Simulation summary

Compound & System & Functional & Remark & Total ionisation cross section σ$_{ion}$ for 10 eV electrons [Å²] & Total ionisation cross section σ$_{ion}$ for 12 eV electrons [Å²] & Total ionisation cross section σ$_{ion}$ for 15 eV electrons [Å²] & Total ionisation cross section σ$_{ion}$ for 20 eV electrons [Å²] & Total ionisation cross section σ$_{ion}$ for 30 eV electrons [Å²] & Total ionisation cross section σ$_{ion}$ for 50 eV electrons [Å²] \\
\hline
gaseous AsH(vinyl) & name: hydrido(vinyl)arsenic & binary-encounter-Bethe (BEB) theory on G0W0 levels//ωB97X-D3(BJ) & not checked against measurements & 0.253 & 0.919 & 2.36 & 4.63 & 7.70 & 9.74 \\
gaseous Zr(OMe)4(NHMe2) & name: (dimethylamine)tetramethoxozirconium & binary-encounter-Bethe (BEB) theory on G0W0 levels//ωB97X-D3(BJ) & not checked against measurements & 0.157 & 1.68 & 4.58 & 11.9 & 22.5 & 31.7 \\
gaseous TiEtCl2 & name: dichloro(ethyl)titanium & binary-encounter-Bethe (BEB) theory on G0W0 levels//ωB97X-D3(BJ) & not checked against measurements & 0.123 & 0.535 & 2.74 & 6.66 & 11.9 & 16.0 \\
gaseous GeMe(NMe2) & name: (dimethylamido)(methyl)germanium & binary-encounter-Bethe (BEB) theory on G0W0 levels//ωB97X-D3(BJ) & not checked against measurements & 0.598 & 1.49 & 3.17 & 6.81 & 11.8 & 15.4 \\
gaseous SiCl2(NCMe) & name: (acetonitrile)dichlorosilicon & binary-encounter-Bethe (BEB) theory on G0W0 levels//ωB97X-D3(BJ) & not checked against measurements & 0.446 & 1.40 & 3.74 & 7.70 & 13.1 & 17.1 \\
gaseous MoO2(NH2)(iPr-amd) & name: amido(N,N'-diisopropylacetamidinato)dioxomolybdenum & binary-encounter-Bethe (BEB) theory on G0W0 levels//ωB97X-D3(BJ) & not checked against measurements & 0.381 & 1.37 & 4.95 & 13.1 & 25.0 & 35.2 \\
gaseous GaEt3 & name: triethylgallium (TEGa) & binary-encounter-Bethe (BEB) theory on G0W0 levels//ωB97X-D3(BJ) & not checked against measurements & 0.264 & 0.871 & 3.16 & 8.30 & 15.4 & 20.9 \\
gaseous P(OMe)3 & name: trimethoxyphosphine & binary-encounter-Bethe (BEB) theory on G0W0 levels//ωB97X-D3(BJ) & not checked against measurements & 0.0840 & 0.500 & 1.92 & 5.38 & 10.9 & 15.9 \\